compound; symmetry; system; functional; result
Hf2CoCu3Al2; P3m1, No. 156; -0.8% uniaxial strain parallel to [11-20]; GGA-PBEsol; "electronic DOS in a window of about ±0.2 eV centered on the Fermi energy 0.527 states/eV per atom; strain energy E_s 0.604 meV per atom; tension-positive uniaxial stress -1.653 GPa"
NiGaSe2; P-4m2; -; mBEEF; "electronic DOS in a window of about ±0.2 eV centered on the Fermi energy 0.676 states/eV per atom; average band velocity magnitude at E_F 2.861 10⁵ m/s"